Computed values

| compound | case | functional | remark | result |
|---|---|---|---|---|
| reaction SiCH3* → CH3* + Si* on Si-terminated tetragonal WSi2(112) | - | harmonic transition-state theory on r2SCAN+rVV10//rev-vdW-DF2 | the same calculation in rev-vdW-DF2 missed its lab check on barriers | base-10 logarithm of the forward reaction rate constant in s⁻¹ at 200 °C 0.7; base-10 logarithm of the forward reaction rate constant in s⁻¹ at 300 °C 2.9; base-10 logarithm of the forward reaction rate constant in s⁻¹ at 400 °C 4.4; log10 of the backward rate constant in site⁻¹ s⁻¹ at 300 °C and unit coverages -1.0 |
| reaction Mo(C2H5)I3* + H* → MoI3* + C2H6* on the Mo(110) surface | - | harmonic transition-state theory on RPBE//rev-vdW-DF2 | further bonds break past the saddle | log10(k_f/s⁻¹) at 200 °C, per site at unit coverages 4.7; log10(k_f/s⁻¹) at 300 °C, per site at unit coverages 6.1; log10(k_f/s⁻¹) at 400 °C, per site at unit coverages 7.2 |
| elementary step cyclo[C(CCH3)CHCH(O)CHCH]* → cyclo[C(CCH2)CHCH(O)CHCH]* + H* on the Ru(10-11) surface | - | harmonic transition-state theory on rev-vdW-DF2 | this method missed its lab check on barriers | base-10 logarithm of the forward reaction rate constant in s⁻¹ at 200 °C 9.9; base-10 logarithm of the forward reaction rate constant in s⁻¹ at 300 °C 10.4; base-10 logarithm of the forward reaction rate constant in s⁻¹ at 400 °C 10.7; log10 of the backward rate constant in site⁻¹ s⁻¹ at 300 °C and unit coverages 6.9 |
| SiCl3CH3* → CH3* + SiCl3* on Cu(111) | - | harmonic transition-state theory on RPBE//rev-vdW-DF2 | a lower path, on which other bonds change too, may exist; only an estimate, as no saddle converged; further bonds break past the saddle; the reactant is unbound in this method, so this means little | base-10 logarithm of the forward reaction rate constant in s⁻¹ at 200 °C -11.1; base-10 logarithm of the forward reaction rate constant in s⁻¹ at 300 °C -6.8; base-10 logarithm of the forward reaction rate constant in s⁻¹ at 400 °C -3.7 |
| reaction Rh(acac)(CO)2* → Rh(acac)(CO)* + CO* on Rh(211) | acac: acetylacetonate | harmonic transition-state theory on optB88-vdW//rev-vdW-DF2 | the same calculation in rev-vdW-DF2 missed its lab check on barriers | base-10 logarithm of the forward reaction rate constant in s⁻¹ at 200 °C 12.0; base-10 logarithm of the forward reaction rate constant in s⁻¹ at 300 °C 12.2; base-10 logarithm of the forward reaction rate constant in s⁻¹ at 400 °C 12.3; log10 of the backward rate constant in site⁻¹ s⁻¹ at 300 °C and unit coverages 9.4; log10 of the reaction probability per gas-surface collision at 300 °C 0.0 |
| the reaction CHNH* → CH* + NH* on Mo/Si-terminated tetragonal MoSi2(110) | - | harmonic transition-state theory on optB88-vdW//rev-vdW-DF2 | the same calculation in rev-vdW-DF2 missed its lab check on barriers | base-10 logarithm of the forward reaction rate constant in s⁻¹ at 200 °C 1.9; base-10 logarithm of the forward reaction rate constant in s⁻¹ at 300 °C 4.0; base-10 logarithm of the forward reaction rate constant in s⁻¹ at 400 °C 5.4; log10 of the backward rate constant in site⁻¹ s⁻¹ at 300 °C and unit coverages -6.4 |
| CHCHO* dissociation to C2H2* + O* at the (211) surface of iridium | - | harmonic transition-state theory on r2SCAN+rVV10//rev-vdW-DF2 | the same calculation in rev-vdW-DF2 missed its lab check on barriers | base-10 logarithm of the forward reaction rate constant in s⁻¹ at 200 °C 3.4; base-10 logarithm of the forward reaction rate constant in s⁻¹ at 300 °C 5.0; base-10 logarithm of the forward reaction rate constant in s⁻¹ at 400 °C 6.1; log10 of the backward rate constant in site⁻¹ s⁻¹ at 300 °C and unit coverages -2.4 |
| reaction CHNC(CH3)NC* + O* → CNC(CH3)NC* + OH* on the Co(0001) surface | - | harmonic transition-state theory on rev-vdW-DF2 | this method missed its lab check on barriers | log10(k_f/s⁻¹) at 200 °C, per site at unit coverages 3.9; log10(k_f/s⁻¹) at 300 °C, per site at unit coverages 5.7; log10(k_f/s⁻¹) at 400 °C, per site at unit coverages 7.0; log10 of the backward rate constant in site⁻¹ s⁻¹ at 300 °C and unit coverages 2.4 |
| CH3CHCH(ads) → CH3CCH(ads) + H(ads) on IrAl(110) with mixed Al/Ir termination | - | harmonic transition-state theory on RPBE//rev-vdW-DF2 | - | base-10 logarithm of the forward reaction rate constant in s⁻¹ at 200 °C 8.4; base-10 logarithm of the forward reaction rate constant in s⁻¹ at 300 °C 9.2; base-10 logarithm of the forward reaction rate constant in s⁻¹ at 400 °C 9.8; log10 of the backward rate constant in site⁻¹ s⁻¹ at 300 °C and unit coverages 3.5 |
| reaction Ru(Cp)* + H* → Ru* + CpH* on Ru/Si-terminated CsCl-type RuSi(110) | - | harmonic transition-state theory on optB88-vdW//rev-vdW-DF2 | the same calculation in rev-vdW-DF2 missed its lab check on barriers; the saddle is only one stage's, and another may be higher; DFT didn't follow the whole path | log10(k_f/s⁻¹) at 200 °C, per site at unit coverages -17.6; log10(k_f/s⁻¹) at 300 °C, per site at unit coverages -12.3; log10(k_f/s⁻¹) at 400 °C, per site at unit coverages -8.7; log10 of the backward rate constant in site⁻¹ s⁻¹ at 300 °C and unit coverages 1.7 |
| CH3C(O)CHC(CH2)O(ads) → CH3C(O)CHCCH2(ads) + O(ads) on Si-terminated NiSi2(111) | - | harmonic transition-state theory on rev-vdW-DF2 | this method missed its lab check on barriers; the surface itself rearranges | base-10 logarithm of the forward reaction rate constant in s⁻¹ at 200 °C 6.1; base-10 logarithm of the forward reaction rate constant in s⁻¹ at 300 °C 7.2; base-10 logarithm of the forward reaction rate constant in s⁻¹ at 400 °C 8.0; log10 of the backward rate constant in site⁻¹ s⁻¹ at 300 °C and unit coverages 7.2 |
| reaction C2* → 2 C* on Mo/N-terminated β-Mo2N(001) | - | harmonic transition-state theory on RPBE//rev-vdW-DF2 | the saddle has no imaginary mode on a rigid slab; a lower path, on which other bonds change too, may exist | base-10 logarithm of the forward reaction rate constant in s⁻¹ at 200 °C -6.4; base-10 logarithm of the forward reaction rate constant in s⁻¹ at 300 °C -3.0; base-10 logarithm of the forward reaction rate constant in s⁻¹ at 400 °C -0.6; log10 of the backward rate constant in site⁻¹ s⁻¹ at 300 °C and unit coverages -15.6 |